Computed values

Compound  Symmetry  Case  Method  Remark  E$_{surf}$ [J m⁻²]  experiment
MgHfFe2Si2H2  P4mm  (001) surface  GGA-PBEsol  -  1.1  -
trigonal ZnMnCaP$_{2}$  P3m1  (01$\bar{1}$2) surface  r²SCAN  -  0.9  -
triclinic In$_{4}$Zn$_{2}$HgSe$_{9}$  P1  (100) surface  r2SCAN+rVV10  -  0.6  -
Ca2SiO4  Pbam  (011) surface  r²SCAN  perhaps lowered by a distortion  0.3  -
tetragonal NiCoB  P4/mbm  (310) surface  r²SCAN  -  2.8  -
tetragonal ZnPd$_{2}$FeP  P4/nmm  (001) surface  r²SCAN  -  1.2  -
orthorhombic B$_{2}$O$_{3}$  Cmc2$_{1}$  (310) surface  r²SCAN  -  0.7  B2O3 (phase not stated): mean surface energy 0.096 J/m² (solid)
CoNi3Si8  Pm-3m  (111) surface, no spin  r²SCAN  -  1.3  -
lacunar spinel V$_{4}$GaS$_{8}$  F$\bar{4}$3m  (210) surface  GGA-PBEsol  -  0.7  -
orthorhombic PNF$_{2}$  Cmc2$_{1}$  (010) surface  r2SCAN+rVV10  -  0.1  -
hexagonal Al$_{5}$Mo  P6$_{3}$22  (11$\bar{2}$1) surface  r²SCAN  -  1.7  -
cubic Tc$_{4}$Sr$_{3}$O$_{12}$  Im$\bar{3}$m  (210) surface  r²SCAN  -  1.4  -
orthorhombic Ga$_{6}$Co$_{5}$  Immm  (123) surface  r²SCAN  -  1.5  -
hexagonal V$_{4}$CP$_{2}$  P$\bar{6}$2m  (20$\bar{2}$1) surface  r²SCAN  -  2.1  -
cubic BiCs$_{3}$Te$_{3}$  P2$_{1}$3  (111) surface  r2SCAN+rVV10  -  0.3  -
tetragonal CoCrErSi$_{2}$  P4/nmm  (103) surface  r²SCAN  -  1.8  -
TcNiSi2  P21  (201) surface, no spin  r²SCAN  -  1.8  -
tetragonal HgPt  P4/n  (001) surface  r²SCAN  -  0.8  -
tetragonal OsTa$_{2}$Si  P4$_{2}$/n  (100) surface  r²SCAN  -  2.5  -
trigonal Sc$_{2}$MgNa$_{2}$Te$_{5}$  P3m1  (11$\bar{2}$0) surface  r2SCAN+rVV10  -  0.7  -
rhombohedral Th$_{3}$Sb$_{3}$As  R3c  (21$\bar{3}$1) surface  r2SCAN+rVV10  -  1.2  -
rhombohedral SiO$_{2}$  R$\bar{3}$  (3$\bar{1}$$\bar{2}$1) surface  r2SCAN+rVV10  perhaps lowered by a distortion  1.4  SiO2 (amorphous): mean surface energy 0.27 J/m² (surface enthalpy)
RuO(OH)  Pmn21  (110) surface  r²SCAN  -  1.0  -
orthorhombic AlVTi$_{2}$  Cmcm  (111) surface  r²SCAN  -  2.3  -
ZrO2  Pa-3  (111) surface  r²SCAN  -  0.9  ZrO2 (monoclinic, P21/c): mean surface energy 1.9 J/m² (surface enthalpy, derived from calorimetric data)
hexagonal Zr$_{3}$CsF$_{13}$  P6$_{3}$mc  (10$\bar{1}$1) surface  r²SCAN  -  0.3  -
B19 IrW  -  (011) surface  r²SCAN  -  3.1  -
rhombohedral Co$_{15}$Mn$_{2}$Sm$_{2}$  R$\bar{3}$m  (11$\bar{2}$3) surface  r²SCAN  -  2.0  -
monoclinic Zn$_{4}$HgSe$_{5}$  P2$_{1}$  (10$\bar{1}$) surface  r2SCAN+rVV10  -  0.4  -
triclinic Pd$_{13}$S$_{2}$  P$\bar{1}$  (010) surface  r²SCAN  -  1.2  -
Mn3Te2Cl4  P21/c  (20-1) surface  r2SCAN+rVV10  may be polar  0.3  -
LuCuO3  Cmc21  (110) surface  r2SCAN+U  -  1.0  -